First-principles data

When alpha-Zr [P63/mmc] is calculated with DFT (PBEsol) (remark: without LO-TO splitting), the highest phonon wavenumber at q = 0 (without LO–TO splitting) is 162 cm⁻¹.
When GaBP2 [P-4m2] is calculated with optB88-vdW (remark: without LO-TO splitting), the highest phonon wavenumber at q = 0 (without LO–TO splitting) is 658 cm⁻¹.
We ran PET-OMAD-S (machine-learned potential) on wurtzite BeO (at p = 3 GPa) (remark: without LO-TO splitting) and found that its highest phonon wavenumber at q = 0 (without LO–TO splitting) is 873 cm⁻¹. Experimentally, BeO (bromellite, P63mc) at ambient pressure has a highest zone-centre phonon of 1097 cm⁻¹ (Raman).
We ran DFT (r2SCAN) on CdMg2N2 [P-3m1] (remark: without LO-TO splitting) and found that its highest phonon wavenumber at q = 0 (without LO–TO splitting) is 513 cm⁻¹.